Calculated properties

scalar-relativistic r2SCAN predicts that a free pair of neutral hydrogen and lanthanum atoms (lowest state found, referenced to the free atoms) (remark: not checked against measurements) has a potential energy of interaction with the atoms 0.25 Å apart of 746.7 eV, a potential energy of interaction with the atoms 0.3 Å apart of 499.9 eV, a potential energy of interaction with the atoms 0.35 Å apart of 348.6 eV and a potential energy of interaction with the atoms 0.4 Å apart of 252.8 eV.

scalar-relativistic Hartree-Fock predicts that an isolated pair of neutral Mo and Rh atoms (lowest electronic state found, relative to the separate atoms) (remark: not checked against measurements) has a potential energy of interaction with the atoms 0.7 Å apart of 922.5 eV, a potential energy of interaction with the atoms 0.8 Å apart of 540.3 eV, a potential energy of interaction with the atoms 0.9 Å apart of 316.5 eV, a potential energy of interaction with the atoms 1 Å apart of 189.3 eV, a potential energy of interaction with the atoms 1.1 Å apart of 115.4 eV and a potential energy of interaction with the atoms 1.2 Å apart of 70.88 eV.